Relaxed structures from a DFT study of W on Zn's site in MgZn3Se4 (P-43m)

They can include metastable forms and reference structures, such as a clean host or a free molecule. Learned potentials proposed many of the starting structures, and made any amorphous part.

A periodic cell (Mg12Se48WZn35, charge +2, atomic moments summing to 1.7 μB), relaxed in r2SCAN:
96
Lattice="5.7376 11.4751 5.7376 5.7376 5.7376 -11.4751 -5.7376 11.4751 -5.7376" pbc="T T T"
Se 1.467 18.709 -15.725
Zn 2.934 17.141 -14.256
Se 4.266 12.944 -12.944
Se 1.463 15.724 -12.934
Se 4.269 24.415 -12.938
Zn 2.886 14.341 -11.457
Mg 0.047 17.167 -11.424
Zn 2.943 20.001 -11.393
Se 4.28 9.986 -9.979
Se 1.469 12.938 -10.007
Se 7.198 12.97 -10.006
Se -1.475 15.743 -10.005
Se 4.272 15.753 -10.008
Se 1.461 18.681 -9.988
Se 4.268 21.491 -10.009
Se 7.207 24.414 -10.004
W 5.738 8.602 -8.602
Zn -0.001 14.347 -8.597
Zn 5.741 14.382 -8.596
Zn 2.88 17.206 -8.596
Zn 0.005 20.086 -8.571
Zn 5.731 20.069 -8.607
Zn 2.857 22.943 -8.601
Zn 5.734 25.788 -8.603
Zn 2.803 11.553 -8.518
Se 4.271 7.227 -7.226
Se 1.451 10.01 -7.206
Se 7.201 9.985 -7.23
Se -1.479 12.941 -7.204
Se 4.275 12.969 -7.202
Se 1.467 15.742 -7.212
Se 7.211 15.76 -7.201
Se 4.262 18.688 -7.207
Se 1.469 21.483 -7.199
Se 7.207 21.491 -7.206
Se 4.266 24.41 -7.206
Zn 8.588 14.338 -5.752
Zn -2.801 14.439 -5.82
Mg 11.424 17.173 -5.785
Zn 8.531 20 -5.818
Zn 2.801 8.696 -5.662
Mg -0.01 11.489 -5.725
Mg 5.685 11.52 -5.693
Zn 2.858 14.364 -5.725
Mg 0.017 17.222 -5.744
Mg 5.718 17.214 -5.745
Zn 2.859 20.077 -5.732
Mg 5.727 22.942 -5.733
Zn 2.872 25.807 -5.74
Se 1.468 7.209 -4.276
Se -1.479 10.009 -4.273
Se 1.475 12.941 -4.273
Se 7.208 12.941 -4.275
Se -1.455 15.744 -4.267
Se 4.27 15.746 -4.268
Se 10.013 15.723 -4.276
Se 1.465 18.682 -4.265
Se 7.19 18.69 -4.266
Se 4.258 21.486 -4.265
Se 4.276 10.008 -4.249
Zn 8.534 17.132 -2.96
Zn -2.799 17.296 -2.951
Zn 2.887 5.761 -2.871
Zn 0.002 8.619 -2.864
Zn 2.871 11.493 -2.852
Zn 0.037 14.345 -2.868
Zn 5.729 14.342 -2.876
Zn 2.864 17.211 -2.874
Zn -0.004 20.082 -2.882
Zn 5.698 20.085 -2.867
Zn 2.852 22.949 -2.877
Se 1.463 4.285 -1.492
Se 4.267 7.21 -1.458
Se 1.471 10.011 -1.477
Se -1.453 12.946 -1.47
Se 4.279 12.947 -1.468
Se 1.477 15.741 -1.472
Se 7.213 15.745 -1.468
Se 4.261 18.683 -1.467
Se 1.467 21.483 -1.466
Mg 0.051 5.791 -0.042
Zn 2.875 8.628 -0.007
Mg 0.02 11.471 0.008
Mg 5.737 11.475 0.003
Zn 2.873 14.338 -0.008
Mg 0.013 17.205 -0.006
Mg 5.732 17.215 -0.012
Zn 2.857 20.07 -0.003
Se 4.268 10.008 1.47
Se 1.468 12.953 1.466
Se 7.205 12.951 1.466
Se 4.271 15.748 1.458
Zn 2.859 11.473 2.847
Zn 5.733 14.35 2.839
Zn 2.877 17.205 2.856
Se 4.273 12.947 4.251

A periodic cell (Mg12Se48WZn35), relaxed in r2SCAN:
96
Lattice="5.7376 11.4751 5.7376 5.7376 5.7376 -11.4751 -5.7376 11.4751 -5.7376" pbc="T T T"
Zn -0.004 14.352 -14.343
Se 4.262 12.945 -12.939
Se 1.468 15.753 -12.946
Mg -0.004 11.478 -11.472
Zn 2.862 14.352 -11.479
Mg 0.007 17.209 -11.462
Zn 2.899 20.083 -11.451
Se 4.254 10.01 -10
Se 1.459 12.959 -10.014
Se -1.478 15.749 -10.003
Se 4.269 15.746 -10.009
Se 1.471 18.689 -10.004
Se 4.279 21.5 -9.993
Se 7.207 24.429 -10.002
W 5.74 8.617 -8.6
Zn 2.836 11.494 -8.599
Zn -0.004 14.349 -8.607
Zn 5.733 14.345 -8.608
Zn 2.867 17.21 -8.612
Zn 5.734 20.078 -8.604
Zn 2.867 22.956 -8.602
Se 4.257 7.213 -7.203
Se 1.451 10.012 -7.205
Se 7.23 10.012 -7.202
Se -1.464 12.942 -7.213
Se 4.268 12.945 -7.207
Se 1.472 15.744 -7.209
Se 7.203 15.747 -7.206
Se 4.267 18.679 -7.209
Se 10.004 18.687 -7.205
Se 1.469 21.483 -7.207
Se 7.198 21.492 -7.212
Se 4.27 24.425 -7.204
Mg -0.002 5.739 -5.733
Zn 2.835 8.613 -5.722
Mg -0.001 11.483 -5.732
Mg 5.73 11.484 -5.726
Zn -2.846 14.35 -5.746
Zn 2.869 14.341 -5.739
Zn 8.607 14.357 -5.735
Mg 0.012 17.218 -5.739
Mg 5.732 17.211 -5.736
Mg 11.467 17.212 -5.741
Zn 2.87 20.079 -5.741
Zn 8.581 20.079 -5.749
Se 1.46 7.2 -4.253
Se -1.464 10.001 -4.276
Se 4.266 10.006 -4.267
Se -4.257 12.949 -4.259
Se 1.472 12.947 -4.267
Se 7.21 12.951 -4.269
Se 4.266 15.742 -4.267
Se -1.451 15.751 -4.271
Se 10.003 15.753 -4.263
Se 1.472 18.689 -4.266
Se 7.192 18.684 -4.269
Se 4.264 21.482 -4.27
Zn -0.004 2.874 -2.87
Zn 2.862 5.734 -2.857
Zn -0.006 8.607 -2.865
Zn 5.734 8.605 -2.867
Zn -2.84 11.466 -2.862
Zn 2.865 11.474 -2.868
Zn 0.006 14.348 -2.869
Zn 5.73 14.338 -2.867
Zn -2.83 17.231 -2.868
Zn 2.865 17.21 -2.87
Zn 8.579 17.203 -2.867
Zn 0.006 20.093 -2.871
Zn 5.726 20.079 -2.866
Zn 2.866 22.952 -2.873
Se 1.466 4.267 -1.463
Se 4.27 7.205 -1.465
Se 1.467 10.007 -1.469
Se -1.452 12.949 -1.459
Se 4.266 12.941 -1.465
Se 1.47 15.748 -1.467
Se 7.196 15.735 -1.46
Se -1.453 18.701 -1.457
Se 4.264 18.678 -1.466
Se 1.472 21.491 -1.467
Mg 0.01 5.751 -0.001
Zn 2.867 8.607 -0.005
Mg 0.01 11.477 0.007
Mg 5.74 11.476 0.002
Zn 2.868 14.347 -0.003
Zn 8.603 14.339 0.004
Mg 0.008 17.22 0.004
Zn 2.867 20.081 -0.005
Se 1.476 7.211 1.476
Se 4.269 10.008 1.467
Se 1.474 12.949 1.474
Se 7.202 12.947 1.472
Se 4.265 15.747 1.469
Zn 2.871 11.471 2.871
Zn 2.865 17.211 2.866

A periodic cell (Mg12Se48WZn35, charge -2, atomic moments summing to 3.2 μB), relaxed in r2SCAN:
96
Lattice="5.7376 11.4751 5.7376 5.7376 5.7376 -11.4751 -5.7376 11.4751 -5.7376" pbc="T T T"
Se 4.287 12.896 -12.893
Se 1.466 15.735 -12.916
Se 4.301 18.697 -12.897
Se 4.266 24.433 -12.926
Zn 2.873 14.314 -11.465
Mg 5.745 17.2 -11.458
Mg -0.026 17.262 -11.515
Zn 2.824 20.131 -11.518
Mg 5.731 11.362 -11.352
Mg 5.73 22.977 -11.44
Mg 5.639 5.98 -11.29
Zn 3.699 7.888 -10.705
Se 3.959 10.332 -9.965
Se 1.381 13.031 -9.998
Se 7.205 12.951 -9.99
Se 4.259 15.747 -9.994
Se -1.495 15.787 -10.03
Se 1.466 18.691 -10.016
Se 7.168 18.693 -10.014
Se 4.241 21.491 -10.015
Se 7.209 24.43 -9.979
W 5.635 8.577 -9.15
Zn 0.014 8.643 -8.571
Zn 8.578 11.464 -8.574
Zn 5.729 14.347 -8.595
Zn -0.054 14.409 -8.618
Zn 2.866 17.233 -8.599
Zn 5.773 20.18 -8.563
Zn 2.859 22.961 -8.613
Zn 5.72 25.817 -8.601
Zn 2.824 5.729 -8.513
Zn -2.892 11.464 -8.538
Zn 2.72 11.666 -8.45
Zn 8.524 22.905 -8.509
Se 7.147 9.95 -7.307
Se 4.255 7.25 -7.227
Se -1.44 12.968 -7.21
Se 7.206 15.745 -7.201
Se 1.455 15.777 -7.19
Se 4.269 18.703 -7.208
Se 1.47 21.477 -7.198
Se 4.264 24.404 -7.191
Se 1.42 10.049 -7.116
Se 4.261 13.027 -7.117
Se 7.25 21.407 -7.135
Mg 5.748 11.43 -5.793
Mg 5.785 22.907 -5.762
Mg -0.028 5.746 -5.719
Zn 2.867 8.589 -5.743
Zn -2.92 8.654 -5.717
Mg -0.04 11.515 -5.673
Zn -2.83 14.385 -5.729
Zn 2.861 14.419 -5.678
Zn 8.616 14.358 -5.706
Mg 5.753 17.244 -5.739
Mg 0.021 17.259 -5.707
Zn 2.894 20.095 -5.709
Zn 2.864 25.789 -5.718
Se 1.463 7.195 -4.253
Se 4.265 10.015 -4.266
Se -3.969 12.826 -4.276
Se 7.171 12.936 -4.28
Se -1.419 9.947 -4.239
Se 1.466 12.976 -4.234
Se 9.976 15.745 -4.221
Se -1.436 15.786 -4.249
Se 4.275 15.793 -4.23
Se 1.471 18.724 -4.226
Se 7.164 18.651 -4.198
Se 4.267 21.507 -4.236
Zn 2.841 5.726 -2.861
Zn 5.738 8.607 -2.879
Zn 2.86 11.466 -2.854
Zn 5.715 14.326 -2.855
Zn -0.006 8.537 -2.823
Zn -2.755 11.384 -2.786
Zn 0.001 14.375 -2.832
Zn 2.874 17.253 -2.829
Zn 0.011 20.137 -2.794
Se 1.461 4.256 -1.462
Se 4.275 7.195 -1.475
Se 1.468 9.989 -1.455
Se 4.244 12.937 -1.443
Se 7.158 15.695 -1.415
Se 1.473 15.776 -1.435
Se 4.251 18.724 -1.429
Se 1.391 21.57 -1.362
Zn 2.872 8.575 0.003
Mg 5.738 11.469 0.013
Zn 2.863 14.361 0.047
Se 4.274 9.971 1.449
Se 7.214 12.921 1.482
Se 4.248 15.774 1.49
Zn 2.848 11.453 2.809
Zn 5.718 14.332 2.86
Se 4.248 12.888 4.127

A periodic cell (Mg12Se48WZn35, charge -1, atomic moments summing to 3.8 μB), relaxed in r2SCAN:
96
Lattice="5.7376 11.4751 5.7376 5.7376 5.7376 -11.4751 -5.7376 11.4751 -5.7376" pbc="T T T"
Mg 0.023 17.253 -17.159
Se 1.455 18.742 -15.687
Zn -0.005 14.355 -14.349
Se 4.318 12.903 -12.885
Se 1.471 15.744 -12.947
Se 1.794 21.537 -12.786
Zn 2.869 14.326 -11.488
Mg -0.015 17.247 -11.516
Zn 3.024 20.009 -11.382
Mg 5.77 11.374 -11.345
Se 3.998 10.049 -10.149
Se 1.423 12.977 -10.02
Se 4.276 15.73 -10.016
Se -1.482 15.764 -10.028
Se 1.489 18.661 -10.008
Se 4.333 21.5 -9.953
Zn 2.887 5.756 -8.572
W 5.744 9.106 -8.564
Zn -2.848 11.492 -8.598
Zn 2.803 11.484 -8.595
Zn 5.738 14.328 -8.615
Zn -0.029 14.368 -8.622
Zn 2.872 17.189 -8.612
Zn 0.013 20.073 -8.625
Zn 5.747 20.056 -8.601
Zn 2.848 22.966 -8.635
Se 4.275 7.253 -7.24
Se 1.443 9.986 -7.193
Se 4.251 12.943 -7.232
Se -1.454 12.952 -7.204
Se 1.47 15.74 -7.211
Se 7.207 15.73 -7.213
Se 4.272 18.659 -7.208
Se 1.478 21.475 -7.218
Se 7.17 21.492 -7.245
Se 4.255 24.421 -7.221
Mg 5.713 11.351 -5.887
Zn 2.878 8.569 -5.75
Zn 2.873 14.331 -5.753
Zn 8.495 20.007 -5.82
Zn 2.88 20.074 -5.751
Zn -2.862 8.611 -5.735
Mg -0.007 11.463 -5.732
Zn -2.887 14.313 -5.708
Zn 8.598 14.325 -5.729
Mg 0.019 17.215 -5.745
Mg 5.723 17.174 -5.74
Mg 5.727 22.954 -5.748
Se 1.452 7.19 -4.261
Se -1.463 9.994 -4.258
Se 4.276 9.986 -4.282
Se 1.481 12.928 -4.277
Se 7.156 12.9 -4.327
Se -1.429 15.733 -4.29
Se 4.254 15.724 -4.267
Se 9.996 15.747 -4.269
Se 7.168 18.636 -4.268
Se 1.479 18.689 -4.27
Se 4.267 21.48 -4.276
Zn -0.002 2.865 -2.864
Zn 2.853 5.726 -2.864
Zn -0.015 8.576 -2.852
Zn -2.886 11.493 -2.894
Zn 2.882 11.453 -2.887
Zn 0.01 14.328 -2.877
Zn 5.75 14.315 -2.892
Zn -2.776 17.232 -2.879
Zn 2.863 17.202 -2.871
Zn 0.04 20.119 -2.858
Zn 5.732 20.07 -2.875
Zn -2.836 5.749 -2.838
Se 1.468 4.252 -1.459
Se 4.284 7.194 -1.481
Se 1.493 9.979 -1.481
Se -1.414 12.895 -1.472
Se 4.271 12.929 -1.475
Se 1.471 15.734 -1.467
Se 7.19 15.726 -1.479
Se -1.405 18.729 -1.459
Se 4.26 18.669 -1.469
Se 1.487 21.516 -1.449
Zn 2.884 8.587 -0.007
Mg 0.036 11.431 -0.003
Mg 5.75 11.47 -0.011
Zn 2.872 14.328 -0.006
Zn 8.598 14.342 -0.007
Mg 0.027 17.223 0.009
Mg 5.734 17.198 -0.001
Se 1.507 7.207 1.487
Se 4.289 9.999 1.455
Se 1.479 12.922 1.465
Se 7.208 12.938 1.468
Se 4.263 15.734 1.471
Se 1.49 18.687 1.485
Zn 2.882 11.447 2.858
Se 4.268 12.917 4.259

A periodic cell (Mg12Se48WZn35, charge +1, atomic moments summing to 2.5 μB), relaxed in r2SCAN:
96
Lattice="5.7376 11.4751 5.7376 5.7376 5.7376 -11.4751 -5.7376 11.4751 -5.7376" pbc="T T T"
Se 1.545 18.72 -15.66
Se 4.264 12.933 -12.928
Se 1.467 15.746 -12.936
Mg 5.73 11.474 -11.464
Zn 2.868 14.344 -11.472
Mg 0.004 17.25 -11.506
Mg 5.736 5.783 -11.425
Zn 2.979 20.011 -11.406
Se 4.132 9.995 -10.031
Se 1.445 12.967 -10.007
Se 4.277 15.74 -10.015
Se -1.47 15.78 -10.031
Se 1.474 18.678 -10.012
Se 4.288 21.496 -9.987
Se 7.206 24.434 -9.992
W 5.73 8.696 -8.616
Zn 2.781 11.537 -8.551
Zn 5.736 14.348 -8.615
Zn -0.009 14.39 -8.613
Zn 2.874 17.201 -8.617
Zn 0.006 20.078 -8.607
Zn 5.732 20.072 -8.603
Zn 8.6 22.948 -8.605
Zn 2.858 22.96 -8.605
Zn 5.724 25.827 -8.608
Se 4.213 7.259 -7.256
Se 1.425 10.022 -7.198
Se 7.332 9.966 -7.184
Se 4.284 12.93 -7.212
Se -1.472 12.966 -7.214
Se 1.481 15.746 -7.209
Se 7.197 15.746 -7.211
Se 4.256 18.681 -7.217
Se 10.01 18.678 -7.198
Se 1.461 21.486 -7.213
Se 7.18 21.496 -7.215
Se 4.258 24.432 -7.209
Zn -2.812 14.408 -5.77
Mg 5.708 17.202 -5.753
Zn 8.507 20.014 -5.812
Zn 2.8 8.669 -5.693
Mg -0.026 11.5 -5.72
Mg 5.751 11.46 -5.748
Zn 2.876 14.335 -5.745
Zn 8.595 14.351 -5.748
Mg 0.038 17.234 -5.741
Zn 2.862 20.084 -5.747
Mg 5.72 22.96 -5.736
Se 1.468 7.198 -4.269
Se -1.455 9.989 -4.263
Se 4.279 10.009 -4.278
Se 1.48 12.941 -4.273
Se 7.203 12.941 -4.286
Se 4.26 15.736 -4.273
Se -1.422 15.754 -4.269
Se 9.993 15.756 -4.272
Se 1.474 18.705 -4.256
Se 7.155 18.683 -4.277
Se 4.25 21.497 -4.271
Zn 2.877 5.747 -2.86
Zn 0.003 8.588 -2.854
Zn 2.868 11.471 -2.869
Zn 0.047 14.348 -2.856
Zn 5.726 14.335 -2.878
Zn 2.868 17.216 -2.877
Zn 8.531 17.188 -2.919
Zn -2.785 17.262 -2.912
Zn 0.018 20.116 -2.851
Zn 5.697 20.094 -2.87
Zn 2.852 22.965 -2.873
Zn -2.785 11.418 -2.802
Se 1.461 4.281 -1.46
Se 4.283 7.204 -1.468
Se 1.485 9.986 -1.471
Se -1.407 12.926 -1.453
Se 4.268 12.935 -1.473
Se 7.193 15.742 -1.471
Se 1.486 15.752 -1.458
Se -1.45 18.698 -1.458
Se 4.259 18.688 -1.464
Se 1.462 21.526 -1.432
Zn 2.884 8.597 -0.001
Mg 0.05 11.455 0.022
Mg 5.734 11.473 0.002
Zn 2.878 14.333 -0.001
Zn 8.598 14.345 0.003
Mg 0.015 17.218 0.009
Mg 5.724 17.213 -0.002
Zn 2.857 20.085 -0.001
Se 1.471 7.194 1.471
Se 4.271 10.003 1.473
Se 1.484 12.947 1.485
Se 7.193 12.957 1.471
Se 4.265 15.747 1.475
Zn 2.873 11.463 2.871
Zn 5.726 14.35 2.868

A periodic cell (Mg12Se48WZn35, charge +3, atomic moments summing to 0.9 μB), relaxed in r2SCAN:
96
Lattice="5.7376 11.4751 5.7376 5.7376 5.7376 -11.4751 -5.7376 11.4751 -5.7376" pbc="T T T"
Se 1.476 18.745 -15.654
Zn 2.985 17.086 -14.195
Se 4.253 12.934 -12.936
Se 1.452 15.711 -12.929
Zn 2.887 14.338 -11.443
Mg 0.052 17.177 -11.433
Zn 2.996 19.946 -11.325
Se 1.459 12.941 -10.007
Se 7.186 12.984 -10.016
Se -1.487 15.76 -10.026
Se 4.273 15.757 -10.009
Se 1.451 18.677 -9.977
Se 4.276 21.503 -10.01
Se 4.281 9.958 -9.909
W 5.74 8.604 -8.604
Zn 0 14.382 -8.615
Zn 5.747 14.404 -8.594
Zn 2.88 17.192 -8.59
Zn 5.736 20.069 -8.614
Zn 2.856 22.947 -8.602
Zn 5.74 25.772 -8.608
Zn 2.766 11.622 -8.455
Zn 0.014 20.088 -8.547
Se 4.267 7.264 -7.297
Se 7.198 9.958 -7.299
Se 1.451 10.004 -7.207
Se -1.472 12.949 -7.222
Se 4.293 12.99 -7.188
Se 1.47 15.741 -7.203
Se 7.228 15.767 -7.205
Se 4.266 18.689 -7.219
Se 1.482 21.487 -7.199
Se 7.207 21.503 -7.217
Se 4.27 24.408 -7.216
Zn -2.746 14.501 -5.885
Zn 8.488 19.944 -5.899
Zn 8.609 14.339 -5.77
Mg 5.72 17.213 -5.757
Mg 11.427 17.183 -5.782
Zn 2.881 25.802 -5.759
Mg -0.016 11.498 -5.72
Mg 5.686 11.522 -5.689
Zn 2.867 14.382 -5.702
Mg 0.035 17.239 -5.739
Zn 2.87 20.075 -5.742
Mg 5.72 22.941 -5.736
Zn 2.752 8.757 -5.584
Se 1.458 7.2 -4.272
Se -1.473 10.001 -4.271
Se 1.483 12.939 -4.274
Se 7.23 12.94 -4.293
Se -1.442 15.735 -4.264
Se 10.033 15.718 -4.283
Se 4.282 15.759 -4.26
Se 1.475 18.702 -4.256
Se 7.191 18.709 -4.27
Se 4.253 21.492 -4.271
Se 4.296 10.014 -4.233
Zn 8.496 17.087 -3.019
Zn 2.896 5.771 -2.871
Zn 5.74 14.337 -2.891
Zn 0.071 14.35 -2.868
Zn 2.868 17.224 -2.878
Zn 0.02 20.106 -2.86
Zn 5.678 20.096 -2.873
Zn 2.851 22.961 -2.891
Zn 0.001 8.616 -2.845
Zn 2.883 11.509 -2.839
Se 1.453 4.286 -1.508
Se 4.27 7.211 -1.453
Se 1.478 10.016 -1.48
Se -1.442 12.961 -1.472
Se 4.293 12.956 -1.468
Se 1.494 15.748 -1.472
Se 7.216 15.742 -1.477
Se -1.455 18.675 -1.471
Se 4.263 18.691 -1.47
Se 1.487 21.506 -1.45
Mg 0.055 5.786 -0.047
Zn 2.884 8.641 -0.008
Mg 0.036 11.473 0.016
Mg 5.744 11.474 -0.002
Zn 2.881 14.337 -0.011
Mg 0.027 17.202 -0.015
Mg 5.729 17.215 -0.027
Zn 2.858 20.065 -0.004
Se 7.216 12.954 1.449
Se 4.274 15.751 1.447
Se 4.284 10.005 1.471
Se 1.483 12.958 1.471
Se 1.473 18.675 1.463
Zn 2.979 5.874 2.72
Zn 2.877 11.469 2.837
Zn 5.745 14.352 2.803
Zn 2.882 17.205 2.837
Se 4.301 12.951 4.233

A periodic cell (Mg6Se24WZn17, charge +4), relaxed in HSE06 with forces of up to 0.11 eV/Å left:
48
Lattice="-5.7376 -5.7376 5.7376 -5.7376 5.7376 5.7376 -5.7376 0 -11.4751" pbc="T T T"
Se -7.135 1.562 -7.288
Zn -8.425 -2.661 -5.916
Mg -5.622 -0.044 -5.672
Zn -8.783 3.073 -5.569
Se -7.172 -1.472 -4.258
Se -10.026 1.453 -4.283
Se -12.921 4.226 -4.282
Se -10.091 -4.167 -4.177
Se -12.886 -1.544 -4.172
Zn -8.411 0.183 -3.029
W -11.479 -2.849 -2.863
Zn -2.868 -0.048 -2.869
Zn -11.472 2.861 -2.874
Zn -5.724 2.864 -2.805
Se -10.069 -1.542 -1.557
Se -7.179 -4.235 -1.485
Se -4.258 -1.464 -1.454
Se -12.922 1.459 -1.461
Se -10.032 4.226 -1.456
Se -7.201 1.476 -1.431
Mg -0.118 -0.042 -0.063
Mg -5.727 -0.012 -0.016
Zn -8.607 2.855 0.035
Mg -11.53 0.059 0.086
Zn -8.427 -3.065 0.205
Se -10.026 -4.265 1.519
Se -12.92 -1.473 1.494
Se -7.198 -1.436 1.457
Se -9.984 1.438 1.465
Se -4.297 1.502 1.483
Se -7.22 4.272 1.454
Zn -3.033 -0.17 2.636
Zn -5.753 -2.871 2.802
Zn -8.607 -0.022 2.869
Zn -11.377 2.859 2.873
Zn -5.837 2.859 2.862
Zn -14.177 -0.175 3.105
Se -7.187 -4.264 4.219
Se -4.295 -1.471 4.246
Se -10.021 -1.434 4.278
Se -7.228 1.437 4.273
Se -4.313 4.268 4.258
Zn -8.794 -3.068 5.524
Mg -5.689 0.055 5.655
Zn -8.607 2.855 5.701
Mg -11.49 -0.011 5.755
Se -10.015 1.478 7.168
Zn -8.81 0.188 8.772

A periodic cell (Mg6Se24WZn17, charge +3, net moment 1 μB), relaxed in HSE06 with forces of up to 0.17 eV/Å left:
48
Lattice="-5.7376 -5.7376 5.7376 -5.7376 5.7376 5.7376 -5.7376 0 -11.4751" pbc="T T T"
Se -7.19 1.533 -7.295
Zn -8.498 -2.734 -5.854
Mg -5.654 -0.021 -5.7
Zn -8.714 3.006 -5.627
Se -7.18 -1.462 -4.281
Se -10.021 1.458 -4.289
Se -12.921 4.241 -4.288
Se -10.023 -4.198 -4.178
Se -12.931 -1.531 -4.181
Zn -8.487 0.111 -2.983
W -11.474 -2.862 -2.864
Zn -2.867 -0.042 -2.87
Zn -11.471 2.873 -2.872
Zn -5.731 2.863 -2.82
Se -10.019 -1.53 -1.56
Se -7.176 -4.253 -1.478
Se -4.261 -1.474 -1.465
Se -12.924 1.462 -1.455
Se -7.21 1.462 -1.452
Se -10.024 4.243 -1.455
Mg -5.729 -0.015 -0.023
Mg -0.078 -0.019 -0.041
Zn -8.602 2.855 0.022
Zn -8.485 -3.014 0.137
Mg -11.515 0.033 0.06
Se -10.024 -4.269 1.502
Se -12.933 -1.463 1.492
Se -7.201 -1.452 1.451
Se -9.99 1.435 1.455
Se -4.294 1.484 1.472
Se -7.211 4.264 1.461
Zn -2.955 -0.102 2.707
Zn -5.738 -2.876 2.812
Zn -8.605 -0.025 2.865
Zn -11.406 2.86 2.858
Zn -5.801 2.858 2.871
Zn -14.254 -0.098 3.023
Se -7.184 -4.268 4.23
Se -4.276 -1.464 4.242
Se -10.009 -1.45 4.282
Se -7.217 1.433 4.276
Se -4.297 4.275 4.274
Zn -8.722 -3.011 5.595
Mg -5.694 0.031 5.673
Zn -8.604 2.853 5.706
Mg -11.482 -0.015 5.757
Se -9.996 1.462 7.182
Zn -8.72 0.109 8.715

A periodic cell (Mg6Se24WZn17, charge +2, net moment 2 μB), relaxed in HSE06:
48
Lattice="-5.7376 -5.7376 5.7376 -5.7376 5.7376 5.7376 -5.7376 0 -11.4751" pbc="T T T"
Se -7.204 1.493 -7.227
Zn -8.543 -2.778 -5.804
Mg -5.68 -0.019 -5.71
Zn -8.674 2.959 -5.671
Se -7.188 -1.464 -4.273
Se -10.015 1.466 -4.28
Se -10.017 -4.24 -4.243
Se -12.944 -1.491 -4.246
W -11.48 -2.859 -2.865
Zn -2.87 -0.023 -2.869
Zn -8.527 0.073 -2.943
Zn -11.476 2.873 -2.869
Zn -5.733 2.865 -2.835
Se -7.184 -4.261 -1.473
Se -10.012 -1.49 -1.491
Se -4.267 -1.467 -1.463
Se -12.938 1.468 -1.457
Se -7.211 1.465 -1.455
Se -10.016 4.25 -1.459
Mg -11.505 0.031 0.043
Mg -5.737 -0.011 -0.012
Mg -0.06 -0.017 -0.025
Zn -8.604 2.861 0.019
Zn -8.535 -2.96 0.08
Se -10.018 -4.267 1.491
Se -12.938 -1.46 1.485
Se -7.208 -1.459 1.456
Se -9.998 1.451 1.465
Se -4.293 1.476 1.472
Se -7.211 4.269 1.463
Zn -5.743 -2.873 2.834
Zn -2.93 -0.064 2.765
Zn -8.607 -0.012 2.868
Zn -11.433 2.866 2.869
Zn -5.78 2.865 2.867
Zn -14.285 -0.062 2.972
Se -7.196 -4.268 4.245
Se -10.008 -1.457 4.281
Se -4.278 -1.46 4.255
Se -7.215 1.451 4.271
Se -4.293 4.275 4.273
Zn -8.681 -2.961 5.655
Mg -5.712 0.031 5.696
Zn -8.61 2.86 5.716
Mg -11.48 -0.01 5.75
Se -10.003 1.465 7.191
Se -7.199 4.249 7.196
Zn -8.687 0.073 8.68

A periodic cell (Mg6Se24WZn17), relaxed in HSE06:
48
Lattice="-5.7376 -5.7376 5.7376 -5.7376 5.7376 5.7376 -5.7376 0 -11.4751" pbc="T T T"
Se -7.22 -1.454 -9.989
Se -10.025 -1.462 -7.178
Se -7.237 1.481 -7.191
Zn -8.585 -2.854 -5.739
Mg -5.735 0.015 -5.735
Zn -8.65 2.883 -5.715
Se -9.996 -4.258 -4.263
Se -7.194 -1.452 -4.267
Se -10.023 1.467 -4.249
W -11.485 -2.856 -2.861
Zn -5.736 -2.862 -2.863
Zn -8.587 0.016 -2.863
Zn -2.876 0.004 -2.86
Zn -11.485 2.883 -2.859
Se -7.194 -4.266 -1.459
Se -9.995 -1.461 -1.458
Se -4.279 -1.457 -1.455
Se -12.947 1.469 -1.467
Se -7.202 1.487 -1.462
Se -10.014 4.284 -1.464
Zn -8.584 -2.865 0.016
Mg -11.483 0.011 0.007
Mg -5.751 0.007 0.005
Mg -0.025 0.016 0.019
Zn -8.615 2.88 0.002
Se -10.005 -4.261 1.47
Se -12.947 -1.464 1.464
Se -7.208 -1.453 1.485
Se -10.012 1.476 1.469
Se -4.296 1.472 1.478
Se -7.213 4.279 1.474
Zn -11.474 -2.862 2.862
Zn -5.755 -2.859 2.893
Zn -14.328 -0.001 2.876
Zn -8.614 0.011 2.878
Zn -2.904 -0.001 2.884
Zn -5.754 2.877 2.881
Se -7.225 -4.259 4.286
Se -10.022 -1.452 4.27
Se -7.217 1.477 4.285
Se -4.301 4.288 4.289
Zn -8.646 -2.864 5.738
Mg -11.48 0.007 5.753
Mg -5.752 0.014 5.752
Zn -8.615 2.881 5.751
Se -7.24 -1.46 7.215
Se -10.028 1.489 7.217
Zn -8.645 0.019 8.62

A periodic cell (Mg6Se24WZn17, net moment 4 μB), relaxed in HSE06:
48
Lattice="-5.7376 -5.7376 5.7376 -5.7376 5.7376 5.7376 -5.7376 0 -11.4751" pbc="T T T"
Se -7.211 -1.422 -9.978
Se -9.999 -1.454 -7.19
Se -7.326 1.545 -7.121
Zn -8.508 -2.83 -5.806
Mg -5.745 0.068 -5.759
Mg -11.488 -5.67 -5.694
Mg -11.504 -0.042 -5.707
Zn -8.724 2.907 -5.651
Se -9.905 -4.193 -4.335
Se -7.165 -1.442 -4.281
Se -10.059 1.427 -4.218
W -11.483 -2.849 -2.858
Zn -8.592 -0.027 -2.857
Zn -2.877 -0.014 -2.86
Zn -11.484 2.888 -2.86
Zn -5.765 2.873 -2.884
Se -7.178 -4.259 -1.453
Se -12.911 1.43 -1.502
Se -7.222 1.478 -1.467
Se -10.022 4.317 -1.477
Se -9.897 -1.522 -1.37
Se -4.277 -1.462 -1.447
Mg -11.468 -0.04 -0.01
Mg -5.76 0.006 0
Zn -8.627 2.892 -0.012
Zn -8.518 -2.905 0.099
Se -10.019 1.472 1.447
Se -10.01 -4.272 1.49
Se -12.97 -1.454 1.473
Se -7.174 -1.438 1.526
Se -4.315 1.478 1.472
Se -7.217 4.274 1.467
Zn -5.726 -2.864 2.903
Zn -14.33 0.043 2.876
Zn -8.616 0.033 2.878
Zn -2.9 0.043 2.882
Zn -11.462 2.877 2.867
Zn -5.767 2.876 2.889
Se -10.059 -1.437 4.231
Se -7.22 -4.272 4.267
Se -7.212 1.471 4.31
Se -4.33 4.296 4.301
Zn -8.713 -2.905 5.656
Mg -11.473 0.006 5.758
Zn -8.604 2.892 5.767
Se -7.336 -1.527 7.131
Se -10.009 1.478 7.223
Zn -8.639 -0.026 8.614
